Within LDA, the polar Pca2₁ phase of ZrO2 with 12.5 cat.% Ce ((111) film under -2% biaxial strain, one quasirandom Zr28Ce4O64 supercell, lowest of the unconstrained polarization-reversal paths found, 32 f.u. reversed) (remark: not checked against measurements) is found to have a switching barrier of 2.4 meV per formula unit.
Silicon replacing zirconium complexed with nitrogen replacing oxygen (Si_Zr–N_O) in m-ZrO2 (charge +2, spin 1/2, on the O site with 3 Zr at a mean 2.09 Å, about C1 symmetry, nucleus: Si with 4 O at 1.71 to 1.79 Å and 1 N at 1.84 Å, part of the defect, 1.84 Å from the atom with the most spin) was studied in r2SCAN on HSE06 geometries, where its net spin on the atom (in its Voronoi cell) equals -0.004 electrons.
rocksalt-structured AlN with 4.17% of its cation sites taken by Li and 8.33% by Si (σ = 0, single SQS configuration, Al42Si4Li2N48) was studied in r2SCAN+rVV10 (remark: this method missed its lab check), where its energy relative to the wurtzite phase equals 330.6 meV per formula unit.
P42/nmc tetragonal HfO2 containing 6.25% magnesium and 6.25% molybdenum on the metal sites (σ = 0, single SQS configuration, Hf28Mg2Mo2O64) was studied in r²SCAN (remark: the same calculation in r2SCAN+rVV10 missed its lab check; the tetragonal cell is distorted, and is tetragonal only on average), where its energy relative to the polar Pca21 phase equals 25.2 meV per formula unit.
Within PBEsol (partly with r2SCAN force constants) + T-matrix and Boltzmann transport, the platinum interstitial (Pt_i) in β-SiC (defect charge +2, conc. 1E20 cm-3, temp. 300 K, relaxation-time approx., w/o free-carrier scattering) (remark: the same calculation in r2SCAN missed its lab check on dopants that give free carriers; the defect's scattering is probably a little low; may not be converged in the phonon mesh; from a small supercell, whose images affect the defect strongly) is found to have a phonon frequency (below which 50% of the heat is carried) of 5.3 THz and a phonon mean free path (below which 50% of the heat is carried) of 82 nm.
An O atom (bonded to 3 In at 2.08 to 2.22 Å) in amorphous 2:1:3 indium-gallium-zinc oxide (pristine structure from quench run 5) was studied in r2SCAN with semicore states (remark: such values missed their lab check; a learned potential made the glass), where its quadrupole coupling C_Q of ¹⁷O equals 3.50 MHz.
the second transition state in the aqueous cleavage of the Si-H bond of Si-H at a corner of a ten-atom cage cut from silicon and capped with H, as on a (111) face (a cluster model of silicon) by F⁻ with NH4⁺ (3 further explicit waters, etchant at 1 mol/L, its parts already together, associative path; at this point: Si-H breaks and H transfer) was studied in ωB97M-V/SMD//B3LYP-D4, where its Si-H Wiberg bond order (bond to the leaving group) equals 0.16, its intrinsic atomic orbital charge on the central Si equals 0.58 e and its intrinsic atomic orbital charge on the leaving H equals -0.34 e.
Within HISS, zirconium replacing silicon complexed with germanium replacing silicon (Zr_Si–Ge_Si) in alpha-quartz SiO2 (P3221) (spin-polarized, total moment 0 μB at charge state 0 and 1 μB at charge state -1) (remark: the same atoms are lower as another defect; the pair isn't bound at some charges; one vibration describes it poorly; from an extrapolated curve; such barriers missed their lab check, and real ones can be far lower) is found to have a classical capture barrier from the configuration-coordinate curves (electron capture at charge 0) of 0.47 eV, a Marcus capture barrier (electron capture at charge 0) of 0.36 eV and a Marcus capture barrier (hole capture at charge -1) of 1.26 eV.
The recoil ejection of HF from the surface of beta-Si3N4(0001) covered with 6.0 NH2 and 6.0 NH per square nanometre, then with 1.3 HF per square nanometre added (outward-normal kick to the whole HF, not covalently bound, F 0.94 Å below the topmost atom, 1.50 nm² surface cell at 0 K) was studied in HSE06 on r2SCAN geometries (remark: not checked against measurements), where its frozen-atom removal energy (to take neutral HF far away with every atom frozen) equals 1.42 eV.
a single Re adatom on bare rutile TiO2(110) (prior to any reaction with the substrate) was studied in HSE06+D3(BJ)//r2SCAN+rVV10 (remark: the same calculation in r2SCAN+rVV10 missed its lab check; rests on an intact structure that is metastable against reacting with the surface; the program warned about an electronic state; depends on the slab's thickness), where its binding energy against the free atom (positive if bound) equals 1.87 eV.
Within ωB97X-D3(BJ), the post-reactive complex in the gas-phase reaction of Ni(CH2CHCH2)2 with HI to give Ni(CH2CHCH2)I and CH3CHCH2 (singlet state) is found to have a H-C distance (bond that the reaction forms) of 1.10 Å and a H-C Mayer bond order (bond that the reaction forms) of 0.95.
the Nb(NH2)2Cl3···NH3 precursor complex on the gas-phase protolysis pathway to Nb(NH2)3Cl2 + HCl (singlet state) was studied in PBE0-D3(BJ)//ωB97X-D3(BJ) (remark: not checked against measurements), where its enthalpy at 298 K relative to the separated reactants equals -91.7 kJ/mol.